[r2SCAN+rVV10 + harmonic transition-state theory on rescaled r2SCAN geometries and vibrations] intermetallic Ru2Al3 (I4/mmm), B_i migration, transport along [001], the axis of lowest mobility (remark: not checked against measurements): base-10 logarithm of the diffusivity D (m²/s) at 100 °C = -35.8, base-10 logarithm of the diffusivity D (m²/s) at 400 °C = -22.3, base-10 logarithm of the diffusivity D (m²/s) at 800 °C = -16.0, Arrhenius activation energy E_a of diffusion at 400 °C = 2.25 eV, log10 of the diffusion pre-exponential factor D_0 (m²/s) at 400 °C = -5.5
[r2SCAN+rVV10 + harmonic transition-state theory on rescaled r2SCAN geometries and vibrations] titanium silicide (TiSi2) (Cmcm), B_i migration, migration through the Si site with B kicking out its occupant, in the [001] direction of maximum diffusivity (remark: not checked against measurements; one hop wasn't confirmed by a DFT saddle, so a barrier may be higher; most of the impurity would be trapped at vacancies, so a measured diffusivity would be lower; reaching this path from the most stable site may cost more): base-10 logarithm of the diffusivity D (m²/s) at 100 °C = -24.5, base-10 logarithm of the diffusivity D (m²/s) at 400 °C = -16.3, base-10 logarithm of the diffusivity D (m²/s) at 800 °C = -12.4, Arrhenius activation energy E_a of diffusion at 400 °C = 1.37 eV, log10 of the diffusion pre-exponential factor D_0 (m²/s) at 400 °C = -6.0
[PBEsol + harmonic transition-state theory on rescaled r2SCAN geometries and vibrations] niobium carbide (NbC) (Fm-3m), Cl_i migration, at the energy minimum Cl displaces one C atom and sits on its lattice site (remark: not checked against measurements; the small cell strains the interstitial, raising its energy; the small cell strains the saddle, raising its energy; a lower path may have been missed; most of the impurity would be trapped at vacancies, so a measured diffusivity would be lower; reaching this path from the most stable site may cost more): base-10 logarithm of the diffusivity D (m²/s) at 100 °C = -62.7, base-10 logarithm of the diffusivity D (m²/s) at 400 °C = -38.3, base-10 logarithm of the diffusivity D (m²/s) at 800 °C = -27.0, Arrhenius activation energy E_a of diffusion at 400 °C = 4.05 eV, log10 of the diffusion pre-exponential factor D_0 (m²/s) at 400 °C = -7.9
[PBEsol + harmonic transition-state theory on rescaled r2SCAN geometries and vibrations] an extra Ar atom in amorphous Ta36Si14N50, mean over cells, no tunneling (remark: not checked against measurements; one hop may have a higher saddle; mostly host atoms move at a saddle, so the prefactor is poor; the glass itself settled at a site, which makes this unsure; the chain of hops may not join up in DFT; leaves out a cell with no converged saddle; for H in metallic glasses such barriers are mostly above the measured ones; a learned potential made the glass; may be off by several orders of magnitude): decimal logarithm of diffusivity D in m²·s⁻¹ at T = 25 °C = -82.3, decimal logarithm of diffusivity D in m²·s⁻¹ at T = 100 °C = -67.1, decimal logarithm of diffusivity D in m²·s⁻¹ at T = 400 °C = -40.2
[RPBE + harmonic transition-state theory on rescaled r2SCAN geometries and vibrations] tantalum nitride (TaN) (P-62m), C_i migration, in its stable configuration C displaces N and occupies its site, along [001], where diffusion is fastest (remark: not checked against measurements; the lowest interstitial has a host atom off its site, which may take a high barrier to reach; in the undisturbed crystal it would dissolve less, bind to vacancies much more strongly and perhaps move faster; one saddle of the network is mostly a move of host atoms, with an assumed prefactor; a lower path may have been missed; most of the impurity would be trapped at vacancies, so a measured diffusivity would be lower; reaching this path from the most stable site may cost more): base-10 logarithm of the diffusivity D (m²/s) at 100 °C = -66.5, base-10 logarithm of the diffusivity D (m²/s) at 400 °C = -40.1, base-10 logarithm of the diffusivity D (m²/s) at 800 °C = -27.9, Arrhenius activation energy E_a of diffusion at 400 °C = 4.38 eV, log10 of the diffusion pre-exponential factor D_0 (m²/s) at 400 °C = -7.4
[r2SCAN + harmonic transition-state theory] tungsten carbide (WC) (P-6m2), S_i migration, resting configuration: S substituting for C, displaced C atom pushed off its site, minimum-diffusivity direction [001] (remark: not checked against measurements; the small cell strains the saddle, raising its energy; a lower path may have been missed; most of the impurity would be trapped at vacancies, so a measured diffusivity would be lower): base-10 logarithm of the diffusivity D (m²/s) at 100 °C = -76.0, base-10 logarithm of the diffusivity D (m²/s) at 400 °C = -45.3, base-10 logarithm of the diffusivity D (m²/s) at 800 °C = -31.1, Arrhenius activation energy E_a of diffusion at 400 °C = 5.10 eV, log10 of the diffusion pre-exponential factor D_0 (m²/s) at 400 °C = -7.2
[RPBE + harmonic transition-state theory on rescaled r2SCAN geometries and vibrations] VSi2 (P6222), He migration by the interstitial mechanism, in the fastest direction, along [001] (remark: not checked against measurements; rough, as the barrier is comparable to kT; most of the impurity would be trapped at vacancies, so a measured diffusivity would be lower; reaching this path from the most stable site may cost more): base-10 logarithm of the diffusivity D (m²/s) at 100 °C = -7.4, base-10 logarithm of the diffusivity D (m²/s) at 400 °C = -7.0, base-10 logarithm of the diffusivity D (m²/s) at 800 °C = -6.9, Arrhenius activation energy E_a of diffusion at 400 °C = 0.05 eV, log10 of the diffusion pre-exponential factor D_0 (m²/s) at 400 °C = -6.6
[RPBE + harmonic transition-state theory on rescaled r2SCAN geometries and vibrations] titanium aluminum carbide (Ti2AlC) (P63/mmc), Ar_i migration, Ar replacing and ejecting Al, fast direction in (001) (remark: not checked against measurements; one hop wasn't confirmed by a DFT saddle, so a barrier may be higher; a lower path may have been missed; most of the impurity would be trapped at vacancies, so a measured diffusivity would be lower): base-10 logarithm of the diffusivity D (m²/s) at 100 °C = -12.7, base-10 logarithm of the diffusivity D (m²/s) at 400 °C = -9.7, base-10 logarithm of the diffusivity D (m²/s) at 800 °C = -8.3, Arrhenius activation energy E_a of diffusion at 400 °C = 0.49 eV, log10 of the diffusion pre-exponential factor D_0 (m²/s) at 400 °C = -6.0
[PBEsol + harmonic transition-state theory on rescaled r2SCAN geometries and vibrations] iridium oxide (IrO2) (P42/mnm), He_i migration, along the [001] axis of maximum diffusivity (remark: not checked against measurements; rough, as the barrier is comparable to kT): base-10 logarithm of the diffusivity D (m²/s) at 100 °C = -7.7, base-10 logarithm of the diffusivity D (m²/s) at 400 °C = -7.3, base-10 logarithm of the diffusivity D (m²/s) at 800 °C = -7.2, Arrhenius activation energy E_a of diffusion at 400 °C = 0.06 eV, log10 of the diffusion pre-exponential factor D_0 (m²/s) at 400 °C = -6.9
[RPBE + harmonic transition-state theory] Co (Fm-3m), Br_i migration, ferromagnetic, along the pathway Br substitutes for an Co atom, which is expelled from its site (remark: not checked against measurements; the small cell strains the interstitial, raising its energy; the small cell strains the saddle, raising its energy; one saddle of the network is mostly a move of host atoms, with an assumed prefactor; most of the impurity would be trapped at vacancies, so a measured diffusivity would be lower): base-10 logarithm of the diffusivity D (m²/s) at 100 °C = -15.4, base-10 logarithm of the diffusivity D (m²/s) at 400 °C = -11.6, base-10 logarithm of the diffusivity D (m²/s) at 800 °C = -9.9, Arrhenius activation energy E_a of diffusion at 400 °C = 0.62 eV, log10 of the diffusion pre-exponential factor D_0 (m²/s) at 400 °C = -6.9
[RPBE + harmonic transition-state theory on rescaled r2SCAN geometries and vibrations] Ti (P63/mmc), He migration by the interstitial mechanism, in the slowest direction, within the (001) plane (remark: not checked against measurements): base-10 logarithm of the diffusivity D (m²/s) at 100 °C = -9.5, base-10 logarithm of the diffusivity D (m²/s) at 400 °C = -7.8, base-10 logarithm of the diffusivity D (m²/s) at 800 °C = -7.1, Arrhenius activation energy E_a of diffusion at 400 °C = 0.26 eV, log10 of the diffusion pre-exponential factor D_0 (m²/s) at 400 °C = -5.9
[RPBE + harmonic transition-state theory on rescaled r2SCAN geometries and vibrations] TiAl (P4/mmm), He migration by the interstitial mechanism, in the slowest direction, within the (001) plane (remark: not checked against measurements; run without spin, though r2SCAN would give the crystal moments; most of the impurity would be trapped at vacancies, so a measured diffusivity would be lower): base-10 logarithm of the diffusivity D (m²/s) at 100 °C = -9.9, base-10 logarithm of the diffusivity D (m²/s) at 400 °C = -8.4, base-10 logarithm of the diffusivity D (m²/s) at 800 °C = -7.7, Arrhenius activation energy E_a of diffusion at 400 °C = 0.25 eV, log10 of the diffusion pre-exponential factor D_0 (m²/s) at 400 °C = -6.5
[PBEsol + harmonic transition-state theory on rescaled r2SCAN geometries and vibrations] nickel silicide (Ni3Si) (Pm-3m), Br_i migration, at the energy minimum Br displaces one Si atom and sits on its lattice site (remark: not checked against measurements; the small cell strains the interstitial, raising its energy; the small cell strains the saddle, raising its energy; one saddle of the network is mostly a move of host atoms, with an assumed prefactor; most of the impurity would be trapped at vacancies, so a measured diffusivity would be lower; reaching this path from the most stable site may cost more): base-10 logarithm of the diffusivity D (m²/s) at 100 °C = -15.8, base-10 logarithm of the diffusivity D (m²/s) at 400 °C = -12.3, base-10 logarithm of the diffusivity D (m²/s) at 800 °C = -10.7, Arrhenius activation energy E_a of diffusion at 400 °C = 0.58 eV, log10 of the diffusion pre-exponential factor D_0 (m²/s) at 400 °C = -7.9
[r2SCAN + harmonic transition-state theory] intermetallic Ni2Al3 (P-3m1), Br_i migration, resting configuration: Br substituting for Ni, displaced Ni atom pushed off its site, minimum-diffusivity direction [001] (remark: not checked against measurements; the lowest interstitial has a host atom off its site, which may take a high barrier to reach; one saddle of the network is mostly a move of host atoms, with an assumed prefactor; most of the impurity would be trapped at vacancies, so a measured diffusivity would be lower; reaching this path from the most stable site may cost more): base-10 logarithm of the diffusivity D (m²/s) at 100 °C = -44.4, base-10 logarithm of the diffusivity D (m²/s) at 400 °C = -27.2, base-10 logarithm of the diffusivity D (m²/s) at 800 °C = -19.2, Arrhenius activation energy E_a of diffusion at 400 °C = 2.85 eV, log10 of the diffusion pre-exponential factor D_0 (m²/s) at 400 °C = -5.8
[r2SCAN + harmonic transition-state theory] cobalt silicide (CoSi2) (Fm-3m), P_i migration, at the energy minimum P displaces one Co atom and sits on its lattice site (remark: not checked against measurements; most of the impurity would be trapped at vacancies, so a measured diffusivity would be lower; reaching this path from the most stable site may cost more): base-10 logarithm of the diffusivity D (m²/s) at 100 °C = -44.7, base-10 logarithm of the diffusivity D (m²/s) at 400 °C = -27.7, base-10 logarithm of the diffusivity D (m²/s) at 800 °C = -19.8, Arrhenius activation energy E_a of diffusion at 400 °C = 2.83 eV, log10 of the diffusion pre-exponential factor D_0 (m²/s) at 400 °C = -6.5
[r2SCAN + harmonic transition-state theory] Ta (P42/mnm), C_i migration, slowest diffusion direction, almost isotropic (remark: this method missed its lab check on diffusivities): base-10 logarithm of the diffusivity D (m²/s) at 100 °C = -20.0, base-10 logarithm of the diffusivity D (m²/s) at 400 °C = -13.7, base-10 logarithm of the diffusivity D (m²/s) at 800 °C = -10.9, Arrhenius activation energy E_a of diffusion at 400 °C = 1.01 eV, log10 of the diffusion pre-exponential factor D_0 (m²/s) at 400 °C = -6.1
[r2SCAN+rVV10 + harmonic transition-state theory on rescaled r2SCAN geometries and vibrations] zirconium carbide (ZrC) (Fm-3m), B_i migration (remark: not checked against measurements; most of the impurity would be trapped at vacancies, so a measured diffusivity would be lower): base-10 logarithm of the diffusivity D (m²/s) at 100 °C = -12.6, base-10 logarithm of the diffusivity D (m²/s) at 400 °C = -10.1, base-10 logarithm of the diffusivity D (m²/s) at 800 °C = -8.9, Arrhenius activation energy E_a of diffusion at 400 °C = 0.42 eV, log10 of the diffusion pre-exponential factor D_0 (m²/s) at 400 °C = -6.9
[PBEsol + harmonic transition-state theory on rescaled r2SCAN geometries and vibrations] Au (Fm-3m), F migration by the interstitial mechanism (remark: not checked against measurements; most of the impurity would be trapped at vacancies, so a measured diffusivity would be lower): base-10 logarithm of the diffusivity D (m²/s) at 100 °C = -11.8, base-10 logarithm of the diffusivity D (m²/s) at 400 °C = -9.5, base-10 logarithm of the diffusivity D (m²/s) at 800 °C = -8.4, Arrhenius activation energy E_a of diffusion at 400 °C = 0.39 eV, log10 of the diffusion pre-exponential factor D_0 (m²/s) at 400 °C = -6.6
[PBEsol + harmonic transition-state theory on rescaled r2SCAN geometries and vibrations] one carbon atom introduced into the amorphous Ta50Si20N30 structure, avg. over cells, w/o tunneling (remark: not checked against measurements; a cell of the glass isn't fully settled; the settled glass's own saddles weren't calculated, which makes the barrier unsure; a most stable site has a host atom moved to another place, and a lower one may have been missed; for H in metallic glasses such barriers are mostly above the measured ones; a learned potential made the glass; may be off by several orders of magnitude): decimal logarithm of diffusivity D in m²·s⁻¹ at T = 25 °C = -50.4, decimal logarithm of diffusivity D in m²·s⁻¹ at T = 100 °C = -41.6, decimal logarithm of diffusivity D in m²·s⁻¹ at T = 400 °C = -25.9
[r2SCAN+rVV10 + harmonic transition-state theory on rescaled r2SCAN geometries and vibrations] tungsten silicide (WSi2) (I4/mmm), S_i migration, in the (001) plane, along the fastest axis (remark: not checked against measurements; most of the impurity would be trapped at vacancies, so a measured diffusivity would be lower): base-10 logarithm of the diffusivity D (m²/s) at 100 °C = -20.4, base-10 logarithm of the diffusivity D (m²/s) at 400 °C = -14.1, base-10 logarithm of the diffusivity D (m²/s) at 800 °C = -11.3, Arrhenius activation energy E_a of diffusion at 400 °C = 1.03 eV, log10 of the diffusion pre-exponential factor D_0 (m²/s) at 400 °C = -6.4
[r2SCAN+rVV10 + harmonic transition-state theory on rescaled r2SCAN geometries and vibrations] titanium aluminum nitride (TiAlN2) (I41/amd), Ar_i migration, in its stable configuration Ar displaces N and occupies its site, in the direction of fastest diffusion, which lies in the (001) plane (remark: not checked against measurements; the small cell strains the interstitial, raising its energy; the small cell strains the saddle, raising its energy; most of the impurity would be trapped at vacancies, so a measured diffusivity would be lower): base-10 logarithm of the diffusivity D (m²/s) at 100 °C = -39.9, base-10 logarithm of the diffusivity D (m²/s) at 400 °C = -25.2, base-10 logarithm of the diffusivity D (m²/s) at 800 °C = -18.3, Arrhenius activation energy E_a of diffusion at 400 °C = 2.45 eV, log10 of the diffusion pre-exponential factor D_0 (m²/s) at 400 °C = -6.8
[r2SCAN+rVV10 + harmonic transition-state theory on rescaled r2SCAN geometries and vibrations] ruthenium oxide (RuO2) (P42/mnm), F_i migration, in the (001) plane, where transport is slowest (remark: not checked against measurements; run without spin, though r2SCAN would give the crystal moments; one saddle of the network is mostly a move of host atoms, with an assumed prefactor; an unconverged hop may be higher; a lower path may have been missed; most of the impurity would be trapped at vacancies, so a measured diffusivity would be lower): base-10 logarithm of the diffusivity D (m²/s) at 100 °C = -19.2, base-10 logarithm of the diffusivity D (m²/s) at 400 °C = -14.1, base-10 logarithm of the diffusivity D (m²/s) at 800 °C = -11.9, Arrhenius activation energy E_a of diffusion at 400 °C = 0.82 eV, log10 of the diffusion pre-exponential factor D_0 (m²/s) at 400 °C = -8.0
[RPBE + harmonic transition-state theory on rescaled r2SCAN geometries and vibrations] Pt (Fm-3m), P_i migration (remark: not checked against measurements; run without spin, though r2SCAN would give the crystal moments; the small cell strains the saddle, raising its energy; most of the impurity would be trapped at vacancies, so a measured diffusivity would be lower): base-10 logarithm of the diffusivity D (m²/s) at 100 °C = -20.0, base-10 logarithm of the diffusivity D (m²/s) at 400 °C = -13.8, base-10 logarithm of the diffusivity D (m²/s) at 800 °C = -11.0, Arrhenius activation energy E_a of diffusion at 400 °C = 1.03 eV, log10 of the diffusion pre-exponential factor D_0 (m²/s) at 400 °C = -6.2
[r2SCAN+rVV10 + harmonic transition-state theory on rescaled r2SCAN geometries and vibrations] tantalum nitride (Ta2N) (P-31m), He_i migration, transport along [001], the axis of lowest mobility (remark: not checked against measurements; most of the impurity would be trapped at vacancies, so a measured diffusivity would be lower; reaching this path from the most stable site may cost more): base-10 logarithm of the diffusivity D (m²/s) at 100 °C = -14.9, base-10 logarithm of the diffusivity D (m²/s) at 400 °C = -11.1, base-10 logarithm of the diffusivity D (m²/s) at 800 °C = -9.4, Arrhenius activation energy E_a of diffusion at 400 °C = 0.62 eV, log10 of the diffusion pre-exponential factor D_0 (m²/s) at 400 °C = -6.5
[RPBE + harmonic transition-state theory on rescaled r2SCAN geometries and vibrations] Al (Fm-3m), P_i migration (remark: not checked against measurements; the barrier differs much at the rougher settings that chose the path; most of the impurity would be trapped at vacancies, so a measured diffusivity would be lower): base-10 logarithm of the diffusivity D (m²/s) at 100 °C = -9.1, base-10 logarithm of the diffusivity D (m²/s) at 400 °C = -8.5, base-10 logarithm of the diffusivity D (m²/s) at 800 °C = -8.2, Arrhenius activation energy E_a of diffusion at 400 °C = 0.10 eV, log10 of the diffusion pre-exponential factor D_0 (m²/s) at 400 °C = -7.7
[r2SCAN + harmonic transition-state theory] molybdenum nitride (MoN) (Pnma), F_i migration, along the [010] axis of maximum diffusivity (remark: not checked against measurements; the small cell strains the saddle, raising its energy; most of the impurity would be trapped at vacancies, so a measured diffusivity would be lower): base-10 logarithm of the diffusivity D (m²/s) at 100 °C = -28.5, base-10 logarithm of the diffusivity D (m²/s) at 400 °C = -18.8, base-10 logarithm of the diffusivity D (m²/s) at 800 °C = -14.3, Arrhenius activation energy E_a of diffusion at 400 °C = 1.62 eV, log10 of the diffusion pre-exponential factor D_0 (m²/s) at 400 °C = -6.7
[r2SCAN+rVV10 + harmonic transition-state theory on rescaled r2SCAN geometries and vibrations] iridium silicide (IrSi) (Pnma), Cl_i migration, transport along [100], the axis of lowest mobility (remark: not checked against measurements; the small cell strains the interstitial, raising its energy; the small cell strains the saddle, raising its energy; most of the impurity would be trapped at vacancies, so a measured diffusivity would be lower): base-10 logarithm of the diffusivity D (m²/s) at 100 °C = -23.8, base-10 logarithm of the diffusivity D (m²/s) at 400 °C = -16.2, base-10 logarithm of the diffusivity D (m²/s) at 800 °C = -12.7, Arrhenius activation energy E_a of diffusion at 400 °C = 1.26 eV, log10 of the diffusion pre-exponential factor D_0 (m²/s) at 400 °C = -6.8
[r2SCAN+rVV10 + harmonic transition-state theory on rescaled r2SCAN geometries and vibrations] titanium silicide (Ti5Si3) (P63/mcm), F_i migration, along the [001] axis of maximum diffusivity (remark: not checked against measurements): base-10 logarithm of the diffusivity D (m²/s) at 100 °C = -32.7, base-10 logarithm of the diffusivity D (m²/s) at 400 °C = -21.1, base-10 logarithm of the diffusivity D (m²/s) at 800 °C = -15.7, Arrhenius activation energy E_a of diffusion at 400 °C = 1.93 eV, log10 of the diffusion pre-exponential factor D_0 (m²/s) at 400 °C = -6.7
[PBEsol + harmonic transition-state theory on rescaled r2SCAN geometries and vibrations] molybdenum phosphide (MoP) (P-6m2), O_i migration, direction of maximum diffusivity, only weakly anisotropic (remark: not checked against measurements): base-10 logarithm of the diffusivity D (m²/s) at 100 °C = -35.8, base-10 logarithm of the diffusivity D (m²/s) at 400 °C = -22.3, base-10 logarithm of the diffusivity D (m²/s) at 800 °C = -16.0, Arrhenius activation energy E_a of diffusion at 400 °C = 2.25 eV, log10 of the diffusion pre-exponential factor D_0 (m²/s) at 400 °C = -5.5
[RPBE + harmonic transition-state theory on rescaled r2SCAN geometries and vibrations] one hydrogen atom introduced into the amorphous Ru37Ta37N26 structure, avg. over cells, w/o tunneling (remark: not checked against measurements; for H in metallic glasses such barriers are mostly above the measured ones; a learned potential made the glass; may be off by several orders of magnitude): decimal logarithm of diffusivity D in m²·s⁻¹ at T = 25 °C = -19.1, decimal logarithm of diffusivity D in m²·s⁻¹ at T = 100 °C = -16.5, decimal logarithm of diffusivity D in m²·s⁻¹ at T = 400 °C = -12.1